DFT results

[DFT-HSE06] Be7HgPo8 in C2: computed band gap = 1.7 eV
[DFT-HSE06] ZnHfTa2O8 in P-421m: computed band gap = 4.6 eV
[DFT-HSE06] KAgTe in P63/mmc: computed band gap = 1.4 eV
[DFT-HSE06] CaMgS2 in Pmmn: computed band gap = 3.8 eV
[DFT-HSE06] Mo2B9P13 in R3m: computed band gap = 0.7 eV
[optB86b-vdW] Re2Ga3 in I4/mmm: computed band gap = 0.0 eV
[DFT-HSE06] zincblende AgCl: computed band gap = 2.7 eV [experimental value: AgCl (Fm-3m): band gap 3.25 eV (0 K, indirect)]
[G0W0 with spin-orbit coupling] BeRh2S4 in Fd-3m: computed band gap = 1.1 eV
[DFT-r2SCAN] Sr3RuO6 in P21/c: computed band gap = 0.0 eV
[DFT-HSE06] Na3GaSiO5 in Pna21: computed band gap = 4.9 eV
[DFT-HSE06] BaAgScSe3 in Cmcm: computed band gap = 1.7 eV
[DFT-HSE06] Li2HgSiO4 in Pc: computed band gap = 3.2 eV
[DFT-HSE06] Cu16Cd7PdSi8Te8S24 in Cm: computed band gap = 0.7 eV
[DFT-HSE06] Ca5Mg4V6O24 in C2: computed band gap = 5.0 eV [experimental value: Ca5Mg4V6O24 (Ia-3d): optical gap 2.59 eV (powder, undoped, UV-vis diffuse reflectance)]
[DFT-HSE06] Ag8GeS6 in Pna21: computed band gap = 1.5 eV [experimental value: band gap 1.39 eV (single crystal, photocurrent quantum yield spectra)]
[DFT-HSE06] Mg2Ge3O8 in Pmn21: computed band gap = 5.1 eV
[DFT-PBEsol] La2ThAlC in P4/mmm: computed band gap = 0.0 eV
[DFT-r2SCAN] HfSn2 in Fddd: computed band gap = 0.0 eV
[DFT-r2SCAN] La4Y2O9 in C2/m: computed band gap = 3.9 eV
[DFT-HSE06] Hf2ZrO6 in Pca21: computed band gap = 5.7 eV
[DFT-HSE06] Ta2O5 in Pnma: computed band gap = 4.6 eV [experimental value: Ta2O5 (phase not stated): band gap 4.0 eV (approximate)]
[r²SCAN+rVV10] Bi7Ir(PO4)8 in P1: computed band gap = 2.1 eV
[DFT-HSE06] Li3V4O12 in P-1: computed band gap = 2.4 eV
[GW (G0W0@r²SCAN)] Li15Mg3N7 in P3m1, start: r²SCAN: computed band gap = 3.2 eV
[DD-r²SCANH with spin-orbit coupling] Sr3Ge2Sb4 in P21/c: computed band gap = 0.9 eV
[DFT-HSE06] NaSr4SnSe2S2 in P-42m: computed band gap = 0.0 eV
[DFT-r2SCAN] KBaZrNbO6 in F-43m: computed band gap = 2.8 eV
[DFT-HSE06] NaSn6Ge24WTe32 in R3m: computed band gap = 0.7 eV
[QSGW] CaB6 in Pm-3m: computed band gap = 0.9 eV [experimental value: band gap 1.0 eV (at X point, approximate, ARPES)]
[DFT-HSE06] Tl2SnO3 in Cmcm: computed band gap = 2.1 eV
[r²SCANh] Lu2Te3 in R-3m: computed band gap = 1.9 eV
[DFT-HSE06] Nd3TaO7 in Cmcm (remark: 4f levels left out): computed band gap = 5.0 eV